First-principles data

Task: estimate the r2SCAN, harmonic result for Mg31BeSe32 [P-43m] (element: Be).
Answer: RMS displacement of Be along one axis at 298 K (r2SCAN) 0.118 Å